DFT (r2SCAN) predicts that cubic Laves phase CuBe₂ has an electronic density of states near the Fermi level (within about 0.2 eV) of 0.145 states/eV per atom, a direction-averaged ω_p of 5.853 eV and a ρ × λ (directional average) of 13.51 10⁻¹⁶ Ω m².
WC gives TaPt intermetallic (space group P4/nmm, No. 129) (+1.5% equibiaxial strain in (100)) an electronic density of states near the Fermi level (within about 0.2 eV) of 0.466 states/eV per atom and an average Fermi velocity of 5.645 10⁵ m/s.
DFT (PBEsol) predicts that TaMo5 (space group Cmmm) (+1% biaxial strain in the (001) plane) has an electronic density of states near the Fermi level (within about 0.2 eV) of 0.509 states/eV per atom, a strain-induced change in total energy of 4.343 meV per atom and a mean biaxial stress (tension positive) of 4.153 GPa.
DFT (r2SCAN) gives La3Ga2 (space group I4/mmm) (on the lattice of La3Cd2) an electronic density of states near the Fermi level (within about 0.2 eV) of 1.183 states/eV per atom.
vdW-DF-cx predicts that Zr₃SiSe (space group Cmcm, No. 63) has an electronic density of states near the Fermi level (within about 0.2 eV) of 0.586 states/eV per atom.
DFT (PBEsol) gives Mg₄LaAg intermetallic (space group P4/mmm, No. 123) (in the Mg₄ScAg lattice) an electronic density of states near the Fermi level (within about 0.2 eV) of 0.549 states/eV per atom.
AM05+SOC predicts that molybdenum vanadium sulfide (MoVS₄) (space group P2/m, No. 10) has an electronic density of states near the Fermi level (within about 0.2 eV) of 0.589 states/eV per atom.
optPBE-vdW gives BaLaZr2O6 (space group P4/mmm) an electronic density of states near the Fermi level (within about 0.2 eV) of 0.476 states/eV per atom.
DFT (LDA) gives CaAgZn₂Al intermetallic (space group Imm2, No. 44) an electronic density of states near the Fermi level (within about 0.2 eV) of 0.473 states/eV per atom.
DFT (PBEsol) gives zirconium aluminum phosphide (Zr₆Al₂P) (space group P6̄2m, No. 189) an electronic density of states near the Fermi level (within about 0.2 eV) of 1.038 states/eV per atom, a polycrystalline shear modulus in the Voigt-Reuss-Hill approximation of 57.33 GPa, a polycrystalline Young's modulus (Hill) of 148.3 GPa, an elastic stiffness constant C11 of 198.8 GPa, an elastic stiffness constant C12 of 74.35 GPa and an elastic stiffness constant C13 of 90.22 GPa.
hybrid DFT (HSE06) predicts that molybdenum silicide (Mo₂Si) (space group I4/mcm, No. 140) ([100], [001] shear strain component = +1.8%) has an electronic density of states near the Fermi level (within about 0.2 eV) of 0.567 states/eV per atom, a strain-induced change in total energy of 2.024 meV per atom and a τ_shear of 2.669 GPa.
DFT (r2SCAN) gives Ta2TiNi (space group P4mm) an electronic density of states near the Fermi level (within about 0.2 eV) of 0.730 states/eV per atom, an average Fermi velocity of 2.471 10⁵ m/s, a direction-averaged ω_p of 3.139 eV, a Drude ħω_p (ab-plane component) of 3.555 eV, a free-carrier plasma energy in the c direction of 2.071 eV and a ρ × λ (directional average) of 16.31 10⁻¹⁶ Ω m².
v2-sregTM predicts that In3NAs2 (space group P3m1) (+3% uniaxial strain along [0001]) has an electronic density of states near the Fermi level (within about 0.2 eV) of 0.142 states/eV per atom.
SCAN+rVV10 predicts that Y₃AgAl₅ intermetallic (space group P6̄2m, No. 189) has an electronic density of states near the Fermi level (within about 0.2 eV) of 0.343 states/eV per atom.
DFT (LDA) gives Zr₂GeAsTe₂ (space group P4̄m2, No. 115) an electronic density of states near the Fermi level (within about 0.2 eV) of 0.287 states/eV per atom.
r2SCAN+rVV10 predicts that SnHfS₂Te₂ (space group P3̄m1, No. 164) has an electronic density of states near the Fermi level (within about 0.2 eV) of 0.169 states/eV per atom.
r2SCAN+SOC predicts that LiY₂Ag intermetallic (space group P4/mmm, No. 123) has an electronic density of states near the Fermi level (within about 0.2 eV) of 0.709 states/eV per atom and an average Fermi velocity of 4.052 10⁵ m/s.
TPSS gives MoSi2-type Au₂Al an electronic density of states near the Fermi level (within about 0.2 eV) of 0.234 states/eV per atom and an average Fermi velocity of 11.70 10⁵ m/s.
HISS predicts that CoPtAl₂ intermetallic (space group Pmc2₁, No. 26) has an electronic density of states near the Fermi level (within about 0.2 eV) of 0.287 states/eV per atom.
optB86b-vdW gives hafnium gallium selenide (HfGaSe) (space group P4/nmm, No. 129) an electronic density of states near the Fermi level (within about 0.2 eV) of 0.454 states/eV per atom.
WC predicts that NbMoPtAl₅ intermetallic (space group Pmm2, No. 25) has an electronic density of states near the Fermi level (within about 0.2 eV) of 0.434 states/eV per atom.
TM gives copper bismuth telluride (Cu₃BiTe₄) (space group C2/m, No. 12) an electronic density of states near the Fermi level (within about 0.2 eV) of 0.405 states/eV per atom.
DFT (r2SCAN) predicts that TiMoS3Se (space group P3m1) has an electronic density of states near the Fermi level (within about 0.2 eV) of 0.350 states/eV per atom.
vdW-DF2 predicts that Zr₃AuZn₂ intermetallic (space group P4mm, No. 99) has an electronic density of states near the Fermi level (within about 0.2 eV) of 0.568 states/eV per atom.